Calculated properties

crystal & symmetry & system & functional & result \\
\hline
Au$_{4}$Ta$_{5}$C$_{3}$ & P$\bar{3}$m1 & - & r2SCAN & atomic volume 14.7 Å3/atom \\
Sr3BiN & Pm-3m & - & r2SCAN & total magnetic moment per atom 0.00 μB per atom \\
KNi$_{2}$TiO$_{7}$As & R$\bar{3}$ & (0001) slab & r2SCAN+U & surface energy 0.20 J/m2 \\
MoOsC & P63mc & - & r2SCAN & elastic shear modulus 224 GPa; Young's modulus of elasticity 558 GPa \\